{"formula": "KCuSe", "sg": "#194", "xc": "DFT (r2SCAN)", "shear modulus [GPa]": 25, "Young's modulus [GPa]": 63}
{"formula": "MnCo2Ga5", "sg": "#131", "xc": "DFT (r2SCAN)", "volume [Å³ per atom]": 15.3}
{"formula": "MoRuP", "sg": "#62", "case": "nonmagnetic calculation", "xc": "DFT (r2SCAN)", "formation energy [eV per atom]": -0.55}
{"formula": "TlAuS", "sg": "#62", "xc": "r2SCAN+rVV10", "bulk modulus [GPa]": 29}
{"formula": "LiCoF4", "sg": "#109", "xc": "r2SCAN+U", "largest altermagnetic splitting [eV]": 0.27, "mean altermagnetic splitting [eV]": 0.061, "lead of the best altermagnetic order over the best other [meV per magnetic atom]": 13.1}
{"formula": "Fe2O(AsO4)", "sg": "#14", "xc": "r2SCAN+U", "magnetic moment [μB per atom]": 0.00}
{"formula": "NaCu2VSe4", "sg": "Cc", "xc": "r2SCAN+rVV10", "magnetic moment [μB per atom]": 0.00}
{"formula": "CaY2S4", "sg": "#227", "xc": "DFT (r2SCAN)", "formation energy [eV per atom]": -2.38}